First-principles data

| crystal | symmetry | case | theory | remark | volume [Å³/atom] |
|---|---|---|---|---|---|
| tetragonal Fe₂CoAlC | P4/mmm | pressurized to 3 GPa | LDA | doubtful | 10 |
| tetragonal Nb₈Cu | I4/mmm | - | r2SCAN+D3(BJ)-ATM | - | 17 |